Calculated properties

[SevenNet-l3i5 (machine-learned potential)] Sc4TiIr5 (P4/mmm, no. 123): volume = 16.6 Å³ per atom
[HISS] Mg2La3Au3Sn(010) (Amm2, no. 38), film 6.5 angstroms in thickness: computed band gap = 0.00 eV
[r²SCAN+SOC] YPdAl5 (P4/mmm, no. 123), substitutional In on the Pd site (In(Pd)), 1-in-4 replacement: density of states within about 0.4 eV of the Fermi level = 0.314 states/eV per atom
[r2SCAN meta-GGA] Hf2Ti3Al2C3 (R3m, no. 160), neutral Hf vacancy (V(Hf)) (6-fold site), 40 atoms per supercell: mean outward shift of the defect site's first shell of neighbours = 0.094 Å, largest shift of a host atom = 0.097 Å
[HISS] CaAg2Ga2 (P4/nmm, no. 129), neutral Ga vacancy (V(Ga)) (4-fold site), 30 atoms per supercell: density of states within about 0.4 eV of the Fermi level = 0.380 states/eV per atom
[HISS] Y3Rh2NiIn3 (P-62m, no. 189): computed band gap = 0.00 eV
[r2SCAN meta-GGA] CaAgZn4 (F-43m): lattice constant a = 7.420 Å
[r²SCAN+D3(BJ)] H2P2ZrO6 (P-3) (remark: doubtful): lattice constant c = 5.357 Å, mean spacing of the layers = 5.357 Å [lab value: a = 5.418, c = 5.579 Å (α, powder diffraction)]
[HSEsol] Ti2Ag(100) (I4/mmm, no. 139), film 7.3 angstroms in thickness: density of states within about 0.2 eV of the Fermi level = 0.680 states/eV per atom
[DFT (PBEsol)] Co2AgAl4 (R-3m, no. 166): energy of formation = -0.19 eV per atom
[WC] BaCu (R-3m, no. 166), neutral interstitial O atom (O(i)), 28 atoms per supercell (remark: doubtful: the average over energy may be far from the value at the Fermi level itself, and can even change the other way): density of states within about 0.4 eV of the Fermi level = 0.625 states/eV per atom
[vdW-DF3-opt1] half-Heusler TiIrAs(110), film 8.3 angstroms in thickness (remark: doubtful: it includes the strain energy of another functional's geometry): surface energy = 1.98 J/m²